Relaxed structures from a DFT study of an O vacancy near the interface of orthorhombic HfO2(100) on amorphous SiO2

They can include metastable forms and reference structures, such as a clean host or a free molecule. Learned potentials proposed many of the starting structures, and made any amorphous part.

A periodic cell (Hf100O347Si74, charge -2), relaxed in HSE06:
521
Lattice="11.312 11.2991 0 -11.2096 11.2991 0 0 0 25.829" pbc="T T T"
O -1.646 7.971 0.005
O -0.14 10.249 0.022
O -1.538 19.328 0.003
O 0.041 21.584 0.05
O -4.529 12.351 0.12
O -6.336 7.61 0.225
O 7.315 8.876 0.184
O 6.8 12.279 0.182
O 2.9 17.3 0.175
O 2.938 5.951 0.25
O -4.043 8.821 0.291
O -2.002 13.229 0.323
O 9.362 13.212 0.26
O 0.373 18.071 0.322
O 0.308 6.769 0.358
O -8.719 10.97 0.404
O 2.379 10.974 0.36
O 4.906 15.41 0.441
O -6.828 15.094 0.723
Hf -2.191 4.098 0.938
Hf 1.085 4.943 0.88
Hf -8.623 13.276 0.884
Hf 2.424 13.156 0.959
Hf -2.259 15.465 0.967
Hf 1.059 16.256 0.973
Hf -7.702 9.327 1.148
Hf -0.044 8.601 1.189
Hf 3.497 9.451 1.203
Hf -4.468 10.705 1.247
Hf 0.061 19.907 1.167
Hf 4.796 5.717 1.311
Hf 6.871 10.579 1.334
Hf 4.651 17.147 1.288
Hf -3.079 7.364 1.417
Hf 10.565 11.972 1.427
Hf 5.925 14.048 1.368
Hf -3.026 18.736 1.423
Hf -0.844 11.934 1.453
Hf -5.323 14.133 1.495
O -2.516 10.667 1.747
O 8.852 10.797 1.738
O -0.393 3.698 1.822
O -6.955 12.743 1.812
O 4.252 12.886 1.781
O -4.717 6.161 1.878
O 1.788 8.476 1.921
O -0.413 15.015 1.863
O 1.91 19.71 1.896
O 2.033 3.49 2.395
O 6.425 6.77 2.353
O -5.923 10.022 2.417
O 5.277 10.082 2.414
O 0.975 12.391 2.436
O 7.73 14.609 2.415
O 2.026 14.697 2.431
O 1.032 1.145 2.47
O 4.099 7.939 2.54
O -3.409 14.532 2.542
O -2.434 16.93 2.541
O -1.331 19.236 2.542
O -2.401 5.577 2.571
O -1.366 7.884 2.557
O -7.109 7.856 2.664
O -0.292 10.194 2.676
O -4.685 12.25 2.718
O 6.521 12.31 2.748
O 3.268 16.847 2.676
O -0.139 21.522 2.656
O 3.497 5.591 2.823
O 7.518 8.965 2.872
O 0.753 17.411 2.936
O 0.787 6.087 2.956
O -3.77 8.577 3.029
O 2.988 10.707 2.996
O 5.349 15.265 3.041
O -1.447 1.649 3.118
O -8.206 10.607 3.061
O -1.435 12.869 3.161
Hf -4.263 16.301 3.512
Hf 0.309 2.855 3.588
Hf -4.229 5.084 3.635
Hf 2.44 7.278 3.574
Hf -6.575 11.835 3.614
Hf 4.676 11.777 3.623
Hf 0.273 14.133 3.6
Hf 2.453 18.582 3.606
Hf -2.039 9.647 3.713
Hf 9.314 9.733 3.678
Hf 5.712 8.31 3.807
Hf 3.441 4.021 4.038
Hf -0.967 6.262 3.998
Hf -5.633 8.545 3.969
Hf 1.236 10.827 3.971
Hf -9.948 10.867 3.975
Hf 8.002 13.112 4.008
Hf 3.469 15.335 4.015
Hf -0.977 17.582 4.015
Hf -3.325 13.12 4.06
O -0.944 4.221 4.514
O -5.456 6.478 4.489
O 1.272 8.736 4.515
O -7.801 13.201 4.465
O 3.541 13.25 4.459
O -0.912 15.529 4.523
O 1.316 20.05 4.503
O 5.773 6.357 4.612
O -3.188 11.032 4.564
O 8.14 11.097 4.551
O 0.515 1.308 5.032
O -1.717 8.065 5.048
O -6.207 10.3 5.037
O 5.059 10.296 5.008
O 0.566 12.572 5.016
O -1.662 19.41 5.016
O 7.331 14.849 5.051
O -3.946 14.887 5.126
O 2.791 17.088 5.116
O 1.684 3.539 5.214
O -2.816 5.802 5.192
O 2.711 5.818 5.164
O 3.971 8.025 5.175
O 1.718 14.822 5.213
O -2.707 17.128 5.239
O -0.496 21.657 5.241
O -7.327 8.033 5.257
O -0.58 10.326 5.25
O -5.065 12.577 5.32
O 6.222 12.575 5.311
O 6.939 8.738 5.589
O 0.148 6.493 5.738
O -4.338 8.775 5.699
O 2.462 11.031 5.699
O 4.707 15.532 5.721
O 0.231 17.814 5.703
O -8.82 11.03 5.755
O -2.075 13.328 5.775
O 9.188 13.338 5.763
O -6.601 15.496 5.751
Hf 0.087 8.581 6.244
Hf 6.822 10.793 6.203
Hf 2.347 13.074 6.245
Hf 0.131 19.899 6.23
Hf -2.181 4.073 6.269
Hf 4.546 6.308 6.268
Hf -4.435 10.829 6.274
Hf -8.918 13.085 6.272
Hf -2.155 15.389 6.28
Hf 4.608 17.601 6.26
Hf 3.668 9.611 6.536
Hf 1.365 5.11 6.65
Hf -3.163 7.387 6.576
Hf -7.622 9.627 6.601
Hf -0.89 11.92 6.59
Hf 10.372 11.928 6.585
Hf 5.896 14.148 6.645
Hf 1.402 16.404 6.637
Hf -3.122 18.681 6.563
Hf -5.362 14.165 6.663
O -4.859 6.201 7.111
O 1.929 8.493 7.114
O -4.809 17.505 7.149
O 1.964 19.805 7.132
O -0.365 3.95 7.169
O -2.617 10.783 7.179
O 8.633 10.778 7.154
O -7.096 13.017 7.192
O 4.162 13.034 7.175
O -0.313 15.259 7.171
O 0.818 1.125 7.593
O -1.396 7.929 7.635
O 5.402 10.188 7.616
O 0.878 12.426 7.573
O -1.346 19.221 7.615
O 3.143 5.614 7.722
O -5.869 10.191 7.654
O -3.59 14.718 7.743
O 7.663 14.725 7.703
O 3.191 16.929 7.68
O -2.51 5.661 7.817
O 4.268 7.934 7.819
O -0.252 10.161 7.796
O -2.464 16.956 7.838
O -0.214 21.464 7.791
O 1.98 3.363 7.916
O -6.997 7.933 7.851
O 2.035 14.669 7.912
O -4.706 12.443 7.953
O 6.54 12.457 7.956
O 0.767 6.241 8.345
O -3.755 8.523 8.337
O 7.497 8.54 8.31
O 3.075 10.762 8.337
O 0.817 17.531 8.335
O -1.526 1.73 8.424
O -8.191 10.763 8.378
O -1.463 13.021 8.431
O -5.966 15.228 8.429
O 5.294 15.239 8.413
Hf 2.502 7.397 8.847
Hf 9.19 9.696 8.835
Hf 2.545 18.69 8.85
Hf 0.176 2.862 8.92
Hf -4.339 5.191 8.881
Hf -2.057 9.692 8.852
Hf -6.491 11.929 8.931
Hf 4.765 11.92 8.906
Hf 0.233 14.163 8.914
Hf -4.288 16.493 8.894
Hf -10.047 10.778 9.122
Hf 1.232 10.776 9.114
Hf -1.089 6.393 9.163
Hf -1.038 17.691 9.157
Hf 3.41 4.024 9.323
Hf -5.578 8.664 9.273
Hf 5.683 8.666 9.255
Hf -3.307 13.212 9.329
Hf 7.943 13.21 9.319
Hf 3.467 15.315 9.316
O 1.215 8.726 9.643
O 1.263 20.024 9.645
O -5.583 6.567 9.68
O 5.675 6.579 9.687
O -0.984 4.327 9.816
O -0.924 15.623 9.825
O 8.247 11.212 9.946
O -3.009 11.207 9.961
O -7.692 13.243 9.977
O 3.577 13.242 9.963
O 0.626 1.211 10.095
O 0.698 12.509 10.078
O -1.695 8.133 10.223
O -6.115 10.424 10.236
O 5.152 10.427 10.214
O 2.774 17.104 10.236
O -1.649 19.43 10.206
O 2.718 5.815 10.25
O -0.583 10.335 10.331
O -0.544 21.632 10.323
O -2.88 5.948 10.375
O -3.935 14.993 10.41
O 7.323 14.997 10.389
O -2.827 17.244 10.379
O -7.39 8.161 10.522
O 3.87 8.168 10.506
O 1.597 3.526 10.599
O -5.047 12.744 10.592
O 6.216 12.746 10.604
O 1.654 14.82 10.603
O 6.971 8.914 10.941
O 0.002 6.539 11.003
O -4.289 8.911 10.957
O -6.576 15.589 11.036
O 4.683 15.581 11.036
O 0.056 17.838 10.999
O -2.155 2.2 11.135
O -9.008 10.809 11.099
O 2.273 10.81 11.089
O -2.098 13.494 11.14
Hf 4.447 6.38 11.412
Hf 0.127 8.63 11.409
Hf 4.498 17.671 11.414
Hf 0.175 19.93 11.405
Hf -2.252 4.255 11.466
Hf -9.047 12.844 11.48
Hf 2.221 12.846 11.472
Hf -2.196 15.553 11.471
Hf -4.545 10.92 11.634
Hf 6.712 10.924 11.63
Hf -1.271 11.698 11.645
Hf 9.992 11.706 11.635
Hf 1.236 5.249 11.823
Hf -3.055 7.528 11.819
Hf 1.279 16.542 11.823
Hf -3.006 18.83 11.806
O -4.896 6.327 12.141
Hf -5.315 14.337 12.068
Hf 5.945 14.334 12.071
O -4.844 17.625 12.142
O 1.817 8.21 12.279
Hf -7.922 9.467 12.268
Hf 3.345 9.463 12.263
O 1.861 19.516 12.284
O -0.447 3.978 12.492
O -0.397 15.269 12.507
O 0.275 1.475 12.594
O -2.821 11.038 12.574
O 8.437 11.044 12.56
O 0.338 12.769 12.581
O 3.013 5.781 12.808
O 3.051 17.088 12.801
O -1.391 8.155 12.865
O -0.298 10.284 12.906
O -7.746 12.294 12.926
O 3.515 12.311 12.931
O -1.344 19.456 12.854
O -0.252 21.587 12.894
O -2.498 5.779 12.963
O -6.094 10.347 13.042
O 5.161 10.359 13.039
O -2.446 17.083 12.955
O -6.655 7.702 13.145
O 4.611 7.712 13.135
O -5.128 12.554 13.088
O 6.134 12.56 13.1
O 1.895 3.267 13.227
O 1.942 14.569 13.241
O -3.757 15.084 13.203
O 7.506 15.081 13.198
Si 0.283 2.865 13.386
Si 0.335 14.149 13.393
Si -5.174 7.192 13.549
Si 6.09 7.197 13.544
O -3.983 8.227 13.535
O 7.276 8.237 13.522
O -6.674 14.699 13.555
O 4.589 14.71 13.561
Si -6.427 11.802 13.731
Si 4.83 11.813 13.74
O 0.849 17.131 13.749
O 0.805 5.827 13.75
Si -0.941 9.253 13.992
Si -0.902 20.56 13.978
Si -3.463 5.129 14.114
O 2.732 9.838 14.146
Si -3.409 16.434 14.108
O -8.534 9.843 14.153
Si 3.161 3.49 14.344
Si 2.283 6.095 14.289
Si 3.213 14.802 14.35
Si 2.325 17.409 14.287
O -4.798 5.973 14.595
O -4.74 17.284 14.596
O 0.329 8.701 14.808
O 0.364 20.017 14.805
O -0.244 2.695 14.855
O -0.208 13.944 14.853
O 2.885 4.858 15.149
Si 1.906 8.896 15.138
O -2.059 9.592 15.115
O 9.178 9.599 15.087
O 2.94 16.177 15.145
Si 1.94 20.21 15.145
O 2.557 7.409 15.16
O 2.585 18.72 15.167
O -6.447 11.965 15.36
O 4.804 11.979 15.371
O -8.372 13.622 15.428
O 2.894 13.647 15.446
O -2.515 16.277 15.443
O -2.585 4.97 15.46
O -10.833 11.609 15.96
O 0.443 11.581 15.992
Si -0.232 1.779 16.18
Si -0.189 13.042 16.189
Si -7.122 13.113 16.308
Si 4.139 13.13 16.329
O -1.776 7.338 16.422
O -1.722 18.652 16.406
O -6.196 14.455 16.467
O 5.076 14.463 16.501
Si -2.051 8.927 16.606
O -1.742 12.832 16.59
O 9.524 12.883 16.57
Si -2.027 20.239 16.579
Si -1.887 5.756 16.7
O 1.841 9.492 16.664
Si -1.821 17.068 16.68
O 1.857 20.819 16.668
O -0.494 5.005 17.043
O -0.431 16.311 17.034
Si 0.612 10.424 17.136
Si 0.621 21.758 17.116
O -3.755 14.385 17.213
O 0.541 2.635 17.314
O 0.577 13.915 17.311
O 7.506 14.383 17.274
O -3.47 9.142 17.416
O 7.758 9.149 17.379
O -0.797 9.627 17.38
O -0.79 20.965 17.355
Si -5.208 14.897 17.663
Si 6.052 14.899 17.71
O -7.531 12.673 17.817
O 3.715 12.701 17.839
Si -2.584 13.472 17.805
Si 8.696 13.47 17.819
Si -0.237 3.807 18.115
O -2.668 5.566 18.087
Si -0.192 15.103 18.099
O -5.147 16.468 18.07
O 6.114 16.471 18.122
O -2.613 16.877 18.058
O 0.978 11.21 18.505
O -10.38 11.284 18.477
O 8.063 12.25 18.648
O -1.59 3.089 18.679
O -3.263 12.294 18.663
O -1.559 14.402 18.652
Si 7.03 8.911 18.838
Si -4.197 8.908 18.876
Si -3.914 17.111 18.941
Si -3.956 5.808 18.989
O -5.669 14.071 18.966
O 5.578 14.074 19.01
O 5.416 9.054 19.119
O 7.263 7.379 19.235
O -5.814 9.038 19.157
O -3.959 7.378 19.287
Si -6.959 13.157 19.271
Si 4.279 13.166 19.305
O 0.67 15.596 19.344
O 0.604 4.326 19.36
O 1.158 6.909 19.691
O 1.295 18.158 19.658
O 7.739 9.935 19.867
O -3.496 9.958 19.888
O -1.228 11.296 19.893
Si -2.807 11.413 19.933
Si 8.443 11.38 19.949
Si 0.354 22.19 19.933
Si 0.314 10.934 19.95
O 10.017 11.222 20.037
O 0.565 20.609 20.001
O -6.47 11.867 20.083
O 4.748 11.865 20.106
O 0.468 9.365 20.185
O 3.028 8.704 20.315
O -7.936 13.974 20.286
O 3.317 13.971 20.348
O -3.83 5.058 20.407
Si 1.151 5.436 20.364
O -8.206 8.689 20.364
O -3.77 16.365 20.355
Si 1.175 16.709 20.366
Si 4.633 8.771 20.537
Si 1.57 19.496 20.531
Si 1.505 8.222 20.579
Si -6.602 8.773 20.576
O 2.676 5.136 20.753
O 2.649 16.386 20.899
O -10.236 11.67 21.122
O 0.968 11.804 21.123
O 7.992 12.195 21.24
O -6.13 15.63 21.155
O 5.098 15.661 21.182
Si 3.552 3.923 21.319
O -6.094 7.439 21.339
O 5.14 7.428 21.28
O -3.175 12.201 21.267
Si 3.59 15.201 21.406
O 4.981 9.909 21.635
Si -4.639 15.931 21.642
O 0.292 5.468 21.737
O -6.24 9.926 21.656
Si -6.52 11.503 21.663
Si 4.692 11.48 21.68
Si 6.596 15.913 21.682
O 0.212 16.81 21.664
O 1.142 7.898 22.122
O 1.086 19.23 22.055
O 7.223 14.549 22.248
O -3.98 14.581 22.207
O -7.947 11.804 22.281
O 3.261 11.758 22.312
Si -3.957 12.991 22.405
Si 7.25 12.953 22.422
Si -9.52 11.96 22.522
Si 1.696 12.001 22.536
O 5.762 12.339 22.53
O -5.442 12.369 22.491
O -4.801 5.766 22.817
Si 5.441 7.043 22.836
O -4.724 17.095 22.76
Si 0.481 17.923 22.822
O 3.281 3.709 22.898
Si 0.521 6.6 22.886
Si -5.83 7.023 22.887
O 1.328 2.145 23.048
O 3.396 14.971 23
O 1.405 13.474 23.13
O 4.064 6.661 23.575
O 6.134 8.291 23.625
O 1.19 10.926 23.646
O 4.105 17.997 23.642
O -0.874 6.767 23.674
O -5.111 8.214 23.738
O -9.948 10.909 23.678
O -0.881 18.068 23.667
O 8.105 12.685 23.767
O -3.131 12.764 23.773
O 1.648 17.54 23.846
Si 2.439 2.88 24.014
O 1.64 6.246 23.971
Si 2.524 14.173 24.12
Si 2.929 6.903 24.741
Si 2.852 18.267 24.679
O -7.933 13.074 24.817
O 3.321 13.056 24.939
Si 5.924 8.513 25.21
Si 1.07 11.133 25.23
O 2.688 19.788 25.179
O 1.818 3.634 25.338
Si -1.132 6.434 25.26
O 2.88 8.412 25.282
Si -5.411 8.654 25.25
Si -10.014 11.129 25.265
Si -3.364 13.236 25.278
Si 7.957 13.158 25.282
Si -1.103 17.769 25.265
O -0.649 4.787 25.477
O 1.879 14.896 25.472
O -0.668 16.116 25.536
O -6.08 10.075 25.631
O -3.883 14.727 25.644
O 7.441 14.652 25.634
O 5.145 9.84 25.734
O 0.691 1.295 25.781
O -2.678 5.875 25.801
O 5.405 7.128 25.809
O 0.57 12.586 25.758
O -2.68 17.277 25.807
